According to r2SCAN, Na2TaBiO6 (sodium tantalum bismuth oxide) (R3) (+0.8% biaxial strain parallel to (10-10)) has an εs of 44.